Calculated properties

DFT-r2SCAN run on V2Pd5 (C2/c) finished: volume = 14.6 Å³ per atom
DFT-PBEsol run on Au6In (P4/mmm), Pb_In, 1 in 4 finished: density of states within about 0.4 eV of the Fermi level = 0.320 states/eV per atom
DFT-HSE06 run on Cs2PdHgBr6 (I4/mmm), Hg_Cs[0], 40-atom cell finished: calculated widest gap near the Fermi level = 1.143 eV, calculated gap between filled and empty levels = 0.915 eV, net spin moment of the cell = 1 μB, largest spin moment on one atom = 0.433 μB
BEEF-vdW run on Zr4AgZn (P4/mmm), Zn_Zr[0] (13-fold site), 24-atom cell, from the pure elements (remark: doubtful: it includes the strain energy of another functional's geometry) finished: formation energy = 0.01 eV
HSE12s run on HfZr3VN5 (I4mm), (110) surface plane, 4.5 Å film (remark: not the ground state) finished: largest spin moment on one atom = 2.151 μB
DFT (LDA) run on HfSn2S6, 2D form finished: ionization energy = 7.04 eV
DFT-HSE06 run on Ti4Co2Al5 (P2/m) finished: density of states within about 0.4 eV of the Fermi level = 0.335 states/eV per atom
MACE-MPA-0 (machine-learned potential) run on Cs2KRbMg2Cd2Sb4 (Fmm2) finished: shear modulus (Hill average) = 11.06 GPa, Young's modulus (Hill average) = 27.75 GPa, highest zone-centre vibration of the computed cell = 197.2 cm⁻¹, energy of mixing from CsRbMgCdSb2 and CsKMgCdSb2 in the Pmm2 structure = -0.368 meV/atom, Poisson's ratio (Hill average) = 0.255, longitudinal speed of sound in a polycrystal = 2.769 km/s
DFT-PBEsol run on La2Pd4AuSb3 (P-4m2), Sb_i[0], 30-atom cell finished: largest shift of a host atom = 1.753 Å
DFT-r2SCAN run on Pb5CdS6 (C2/m), (010) surface plane, 12.3 Å film finished: surface energy = 0.35 J/m²
PET-OMat-S (machine-learned potential) run on W3MoS3Se5 (P3m1), Cl_Se (site 1 of 5), 1 in 15 (remark: doubtful: it includes the strain energy of another functional's geometry) finished: substitution energy = 0.46 eV
DFT-r2SCAN run on Au4Cu4Ge (I4/mmm), Cd_Au, 1 in 12 finished: density of states within about 0.4 eV of the Fermi level = 0.278 states/eV per atom
DFT-r2SCAN run on In2Ag2Au2BiSb (Amm2) finished: volume = 22.6 Å³ per atom
DFT-r2SCAN run on HfMnIrRh (F-43m) (remark: doubtful: it includes the strain energy of another functional's geometry) finished: formation energy = -0.81 eV per atom
DFT (LDA) run on AlVNb2O8 (Cm) finished: calculated band gap = 0.00 eV
HSEsol run on CaRu2Zn2B (P4/mmm), Au substituting for Ru, 1 in 8 finished: density of states within about 0.4 eV of the Fermi level = 0.281 states/eV per atom